interstitially incorporated Mo in amorphous Nb₂O₅, q = 0, average of the lowest-energy sites of the cells by PBEsol on r²SCAN geometries (remark: not checked against measurements; a learned potential made the glass) -> solution energy relative to bulk Mo 0.54 eV, solution energy relative to a free Mo atom -6.58 eV